Calculated properties

LAK on r2SCAN geometries run on indium gallium oxide (amorphous, 1 In per 2 Ga), Ga atom (bonded to 5 O; 3.21 Å from the defect) at interstitial H (charge -1; as H on metal; nearest metals In at 1.9 Å, In at 2.0 Å, Ga at 3.2 Å, Ga at 3.2 Å and In at 3.5 Å) (remark: such values missed their lab check; a learned potential made the glass; usually not the lowest form at this charge; includes a lasting rearrangement of the glass) finished: nuclear quadrupole coupling constant C_Q of ⁷¹Ga = 9.3 MHz
r2SCAN+rVV10 run on amorphous Al2SiO5, reaction Al-O + HBr → Al-Br + H-O of one molecule with one Al-O bond, at one 1.81 Å bond picked as typical, with the attacked Al bonded to 4 O, and the leaving O to 3 Al at angles of 110° and 115° to the bond (remark: a learned potential made the glass) finished: ΔZPE of the pre-reaction complex (vs. free molecule + bare glass) = 0.07 eV
G0W0@ωB97X-D3(BJ)//ωB97X-D3(BJ) run on gaseous AlH2I, name: dihydridoiodoaluminium finished: binding energy of occupied level 1, counted from the highest, with levels of like energy grouped = 10.0 eV
r²SCAN run on Dy2O3 in Ia-3, Ti interstitial (remark: the spin is unsure; a lower state may be missing; 4f moments left out) finished: μ_Ti in the PAW sphere at defect charge state q = +2 = 1.47 μ_B, μ_Ti in the PAW sphere at defect charge state q = +1 = 1.96 μ_B, μ_Ti in the PAW sphere at defect charge state q = 0 = 1.42 μ_B
PBEsol on HSE06 geometries run on 4H-SiC, B atom occupying a Si lattice site complexed with a Ge atom occupying a Si lattice site, 4H phase, net charge 0, total spin 1/2, both on silicon h sites, approximate point group C1 finished: total spin population on the B atoms = 0.02 electrons, total spin population on the C atoms = 0.89 electrons, total spin population on the Ge atoms = 0.00 electrons, total spin population on the Si atoms = 0.09 electrons
ωB97M-V/SMD//B3LYP-D4 run on the aqueous oxidation of the Ge-H bond of Ge(GeH3)(SiH3)2-H (a cluster model of SiGe) by peracetic acid, 3 further explicit waters, etchant at 1 mol/L, one-step oxidation (remark: this method missed its lab check; probably too high, as this functional overestimates saddles with a long O-O bond) finished: Gibbs free energy of the transition state (Ge–O and H–O formation, Ge–H and O–O cleavage) relative to the separated reactants at 25 °C = 119.6 kJ/mol
r²SCAN run on amorphous In2O3, In atom (bonded to 5 O; 3.76 Å from the defect) at an O vacancy (charge +2; the missing O was bonded to 4 In; nearest metals In at 2.4 Å, In at 2.4 Å, In at 2.4 Å, In at 2.5 Å and In at 3.1 Å) (remark: not checked against measurements; a learned potential made the glass; without the cell's charged background, about 0.2 eV higher per unit of positive charge; with the core hole its sign may differ) finished: initial-state In 1s binding energy relative to the average for indium in the defect-free film = -0.07 eV, defect-induced initial-state shift in the In 1s binding energy of the same atom = 0.37 eV
HSE06 on r2SCAN geometries run on ZrO2 in Pca21, polar orthorhombic structure, axes b < c < a, in shear on (001) along [100], other stresses relaxed (remark: on a coarse k-mesh that may miss the band edges) finished: energy gap E_g at the strain of maximum r2SCAN stress = 5.51 eV
DD-PBE0 on HSE06 geometries run on BN in F-43m, N on B's site, charge +1, spin 1/2, about C3v symmetry, nucleus: N with 3 B at 1.51 Å, with the most spin finished: ¹⁴N isotropic hyperfine coupling constant = 72.6 MHz, ¹⁴N anisotropic hyperfine constant b (A∥ = a + 2b) = 32.0 MHz, quadrupolar coupling constant C_Q for nitrogen-14 = 1.23 MHz, net unpaired spin inside the atomic Voronoi polyhedron = 0.557 electrons
rev-vdW-DF2 run on bare (10-10) surface of GaN, ordered monolayer of the thiol C7H8S (R-SH → RS* + H*, R = benzyl, H* on a surface anion), 4.06 × 10¹⁴ molecules/cm², 2 per cell (remark: not checked against measurements) finished: energy of reaction per attached molecule starting from the unfunctionalised substrate and the gas (negative if downhill) = -3.07 eV, areal reaction energy ΔE/A (uncoated surface and gas as reference, ΔE < 0 favorable) = -12.4 eV/nm²
r²SCAN run on H interstitial in the interfacial region of Al2O3 on In-terminated (001) InP, 0.7 Å into the amorphous Al2O3 from interface 2, the lower cation-terminated (001) face of InP against Al2O3, bonded to 1 O at charge +1, bonded to 1 In at charge -1 (remark: one site in one model; shallow levels aren't counted; includes a wider rearrangement of the stack; its depth differs with its charge) finished: q (E_VBM ≤ E_F ≤ E_CBM, InP) = 1 e
HSE06 on r2SCAN geometries run on MgZnO2 (Pmc21) with Sb on 6.25% of the Zn sites (1.3×10²¹ cm⁻³), ordered alloy, periodic array of neutral dopants, at the undoped r2SCAN lattice, site symmetry m, no spin-orbit coupling (remark: not checked against measurements; another form is close in energy, and other methods may prefer it) finished: mean energy of the lowest Sb p level in the conduction band (above the valence band edge) = 5.42 eV, bottom of the lowest Sb p level in the conduction band (above the valence band edge) = 5.16 eV, top of the lowest Sb p level in the conduction band (above the valence band edge) = 5.69 eV, filling of the lowest Sb p level in the conduction band = 0.0 %, share on Sb of the lowest Sb p level in the conduction band = 43 %